Na(110) grown on Y2BiO2(001), fit 2 by r2SCAN+rVV10 -> interface separation energy 1.43 J/m², minimum atom–atom distance between film and substrate 3.03 angstrom, work function of the film minus that of the substrate -1.94 eV
P21/c Co2Al9(101) on P21/m Ir4Si5(100) by r2SCAN+rVV10 -> interface separation energy 3.26 J/m², minimum atom–atom distance between film and substrate 2.19 angstrom, work function of the film minus that of the substrate -0.513 eV
Pm-3m ScPt3(111) on P63/mmc CuS(0001) by r2SCAN+rVV10 -> interface separation energy 2.00 J/m², minimum atom–atom distance between film and substrate 2.31 angstrom
NiSb2(010) grown on ZrB2(10-11) by r2SCAN+rVV10 -> interface separation energy 1.74 J/m², minimum atom–atom distance between film and substrate 2.13 angstrom, work function of the film minus that of the substrate 0.688 eV
AlN(10-10) grown on Se(10-10) by r2SCAN+rVV10 -> interface separation energy 0.770 J/m², minimum atom–atom distance between film and substrate 1.99 angstrom, interface dipole 0.0106 eV
MgF2(100) grown on LaSF(001) by r2SCAN+rVV10 -> interface separation energy 0.543 J/m², minimum atom–atom distance between film and substrate 2.39 angstrom, interface dipole 0.236 eV
TlBr(110) grown on 4H SiC(11-20) by r2SCAN+rVV10 -> interface separation energy 0.664 J/m², minimum atom–atom distance between film and substrate 2.36 angstrom, interface dipole -0.723 eV
Ti2AlC(0001) grown on cubic SrZrO3(110) by r2SCAN+rVV10 (remark: this method failed a lab check: work of separation) -> interface separation energy 2.60 J/m²
HfGeTe4(010) grown on cubic GaN(110) by r2SCAN+rVV10 -> interface separation energy 0.348 J/m², minimum atom–atom distance between film and substrate 2.14 angstrom, interface dipole -0.244 eV
Cu2ZnGeSe4(101) grown on Li2O(111) by r2SCAN+rVV10 -> interface separation energy 0.335 J/m², minimum atom–atom distance between film and substrate 1.91 angstrom, interface dipole 1.41 eV
P63/mmc Cr2AlC(0001) on R-3m Ti8C5(0001) by r2SCAN+rVV10 -> interface separation energy 5.55 J/m², minimum atom–atom distance between film and substrate 1.90 angstrom, work function of the film minus that of the substrate -0.298 eV
TaB2(10-11) grown on CoB(001), fit 2 by r2SCAN+rVV10 -> interface separation energy 3.61 J/m², minimum atom–atom distance between film and substrate 1.74 angstrom, work function of the film minus that of the substrate -0.423 eV
2L-La2GeI2 (SG 166) by r2SCAN+rVV10 -> separation work 0.204 J/m², shear stiffness 9.09 GPa/nm, vertical separation Δz from the lower layer's top atom to the upper layer's bottom atom 3.36 angstrom
CuS2(100) grown on Ru(10-10) by r2SCAN+rVV10 -> interface separation energy 3.51 J/m², minimum atom–atom distance between film and substrate 2.25 angstrom, work function of the film minus that of the substrate 0.563 eV
Ca2ZnN2(001) grown on InP(110) by r2SCAN+rVV10 -> interface separation energy 0.699 J/m², minimum atom–atom distance between film and substrate 2.26 angstrom, interface dipole -2.46 eV
SrGa4O7(100) grown on CaSe(100) by r2SCAN+rVV10 -> interface separation energy 1.21 J/m², minimum atom–atom distance between film and substrate 2.25 angstrom, interface dipole 1.54 eV
GdNbO4(010) grown on NdNbO4(010) by r2SCAN+rVV10 -> interface separation energy 2.05 J/m², minimum atom–atom distance between film and substrate 2.39 angstrom, interface dipole 0.0961 eV
PtP2(110) grown on ZrMo2O8(001) by r2SCAN+rVV10 -> interface separation energy 0.680 J/m², minimum atom–atom distance between film and substrate 1.60 angstrom, interface dipole -0.195 eV
P-3m1 AgScSe2(0001) on Pmn21 Ag3PSe4(010) by r2SCAN+rVV10 -> interface separation energy 0.781 J/m², minimum atom–atom distance between film and substrate 2.56 angstrom, interface dipole -1.16 eV
Co2Si(101) grown on LaMg2(110) by r2SCAN+rVV10 -> interface separation energy 3.24 J/m², minimum atom–atom distance between film and substrate 2.24 angstrom, work function of the film minus that of the substrate 1.75 eV
R-3m PdCoO2(01-12) on P63/mmc Cd(10-10) by r2SCAN+rVV10 -> interface separation energy 1.42 J/m², minimum atom–atom distance between film and substrate 2.32 angstrom, work function of the film minus that of the substrate 1.19 eV
RbTmS2(0001) grown on Gd3GaO6(110) by r2SCAN+rVV10 -> interface separation energy 0.559 J/m², minimum atom–atom distance between film and substrate 2.68 angstrom, interface dipole -1.11 eV
Cu(001)/AlF3(01−12) interface by r2SCAN+rVV10 (remark: this method failed a lab check: a work of adhesion's change between two substrates) -> work of interfacial separation per unit area 0.410 J/m², adhesion energy Wad (capped at twice the metal's surface energy) 0.407 J/m², Young contact angle θY 143 deg
TiSi2(021) [Cmcm] grown on YAlO3(100), fit 2 by r2SCAN+rVV10 (remark: this method failed a lab check: work of separation) -> interface separation energy 1.32 J/m²